formula	symmetry	case	theory	result
monoclinic Mo8NbTa2(0 0 1)	C2/m	thickness t = 13.7 Å	HSE12s	work function φ 3.67 eV
tetragonal TiRb2F5	P4/mmm	O substitutional on F (2-fold site), site fraction 1/20	GGA-PBEsol	DOS within ~0.4 eV of E_F 0.299 states/eV per atom; spin polarisation near the Fermi level 94.00 %; net magnetic moment of the simulation cell (spin only) 3 μB; maximum atom-resolved spin moment 0.669 μB